FeGa$_2$Si (P6$_3$/mmc, no. 194), on the lattice of FeAl2Si; HSE06; lowest optical-branch frequency at the BZ center (negative for an imaginary mode) 103.1 cm^-1
CuGeP$_2$ (I-42d, no. 122); PBEsol; lowest optical-branch frequency at the BZ center (negative for an imaginary mode) 97.22 cm^-1
Cs$_2$LiAlCl$_6$ (Fm-3m, no. 225), +2.25% biaxial strain in the (111) plane, other dimensions held; PET-OMAD-S+D3(BJ) (machine-learned potential); lowest optical-branch frequency at the BZ center (negative for an imaginary mode) 58.08 cm^-1
zirconium germanate (Cmmm, no. 65); r²SCAN; lowest optical-branch frequency at the BZ center (negative for an imaginary mode) 131.9 cm^-1; ⟨ε$_∞$⟩ 4.490; polarization-averaged long-wavelength refractive index 2.119
IrGa2 (Immm); PBEsol; lowest optical-branch frequency at the BZ center (negative for an imaginary mode) 110.8 cm^-1; electron-phonon interaction constant lambda 0.608; mean free path l$_e$ of conduction electrons at room temperature 7.701 nm
Ta2WPtSe8 (P3m1); r²SCAN+rVV10; lowest optical-branch frequency at the BZ center (negative for an imaginary mode) 12.10 cm^-1
V$_2$O (P-3m1, no. 164), on the lattice of Ti2O; LDA; lowest optical-branch frequency at the BZ center (negative for an imaginary mode) -47.99 cm^-1
HfZr$_2$S$_2$Se$_4$ (P3m1, no. 156), -1.5% biaxial strain in the (0001) plane; rVV10; lowest optical-branch frequency at the BZ center (negative for an imaginary mode) 20.56 cm^-1
Pb$_5$ZnSe$_2$Te$_4$ (P3m1, no. 156); PET-OMAD-S (machine-learned potential); lowest optical-branch frequency at the BZ center (negative for an imaginary mode) -25.04 cm^-1
Ag$_5$AuIn$_2$ (I4/mmm, no. 139); PBEsol; lowest optical-branch frequency at the BZ center (negative for an imaginary mode) 57.75 cm^-1; phonon-limited basal-plane resistivity at room temperature 6.238 μΩ·cm; phonon-induced electrical resistivity in the c direction at room temperature 6.144 μΩ·cm; electron-phonon interaction constant lambda 0.338; mean free path l$_e$ of conduction electrons at room temperature 15.90 nm
rutile tin dioxide, +3.6% shear strain between [001] and [110]; PBEsol; lowest optical-branch frequency at the BZ center (negative for an imaginary mode) 103.4 cm^-1
CsZnAs (C2/m, no. 12); r²SCAN; lowest optical-branch frequency at the BZ center (negative for an imaginary mode) 32.91 cm^-1; ⟨ε$_∞$⟩ 6.301; polarization-averaged long-wavelength refractive index 2.510